r2SCAN gives AsBa2NZn [P21/m] a m_h* (harmonic average over directions) of 0.315 m_e. HSE06 gives Sr8SnPbO12 [R-3] an onset of the high-absorption region (α ≥ 10/μm) of 4.460 eV, a R(589 nm) of 10.07 %, a refractive index n (λ = 589 nm) of 1.930, an Im(ñ) at 589 nm of 0.000, a refractive index n (λ = 193 nm) of 2.372 and an Im(ñ) at 193 nm of 0.443. SevenNet-l3i5+D3(BJ) (machine-learned potential) gives the (010) surface of YGe2NbO6 [Amm2] (6.2 Å film) a γ_surf of 0.74 J/m^2. rVV10 gives a sheet of Sn2PtS4Se2 [Cm] (2 layers) (remark: doubtful) a CBM depth below vacuum of 5.30 eV.